(0001)-oriented β-Si₃N₄ surface, 4.4 Å thick film by DFT (LDA) (remark: doubtful: it includes the strain energy of another functional's geometry) -> surface energy σ 3.2 J/m2; vs experiment: Si3N4 (phase not stated): mean surface energy = 1.8 J/m² (clean powder surface)
(110)-oriented GeAlAsSe surface (space group P4/mmm, #123), 8.2 Å thick film by PET-OMat-S (machine-learned potential) -> surface energy σ 0.3 J/m2
Ta3CN2 (space group Ama2), (010) surface, 9.1 Å film by DFT-PBE -> surface energy σ 3.4 J/m2
(110)-oriented Nb₃Mo₄ surface (space group C2/m, #12), 9.2 Å thick film by DFT-PBE -> surface energy σ 3.0 J/m2
(0001)-oriented D019 Fe₃Ga surface, 8.2 Å thick film by SevenNet-l3i5 (machine-learned potential) -> surface energy σ 1.5 J/m2
(010)-oriented Co₂AsSb surface (space group Cm, #8), 16.4 Å thick film by DFT-PBEsol -> surface energy σ 1.4 J/m2
HfPtSi (space group F-43m), (110) surface, 10.8 Å film by PW91 (remark: doubtful: it includes the strain energy of another functional's geometry) -> surface energy σ 2.2 J/m2
(112̄0)-oriented AgAl surface (space group P6̄m2, #187), 10.4 Å thick film by LDA (VWN) (remark: doubtful: it includes the strain energy of another functional's geometry) -> surface energy σ 1.1 J/m2
(001)-oriented body-centered cubic K surface, 5.2 Å thick film by PET-MAD-S 1.6 (machine-learned potential) -> surface energy σ 0.1 J/m2; vs experiment: K (bcc, Im-3m): mean surface energy = 0.149 J/m²
B2 RuAl (space group Pm-3m), (110) surface, 4.2 Å film by DFT-PBEsol (remark: doubtful: it includes the strain energy of another functional's geometry) -> surface energy σ 2.6 J/m2
(100)-oriented Na₃Sn surface (space group I4/mmm, #139), 7.2 Å thick film by r2SCAN+SOC (remark: doubtful: it includes the strain energy of another functional's geometry) -> surface energy σ 0.4 J/m2
(010)-oriented WSiGe surface (space group Pmmn, #59), 4.0 Å thick film by PET-MAD-S 1.6 (machine-learned potential) -> surface energy σ 1.7 J/m2
CdHgZnTe3 (space group Imm2), (010) surface, 6.7 Å film by DFT-PBEsol -> surface energy σ 0.3 J/m2
(100)-oriented LuNi₂B₂C surface (space group I4/mmm, #139), 3.5 Å thick film by DFT (r2SCAN) -> surface energy σ 2.4 J/m2
(010)-oriented PdSeS surface (space group P2₁2₁2₁, #19), 8.7 Å thick film by DFT-PBEsol -> surface energy σ 0.6 J/m2
(100)-oriented NiCo₂Si₆ surface (space group Immm, #71), 7.5 Å thick film by DFT-PBEsol -> surface energy σ 1.9 J/m2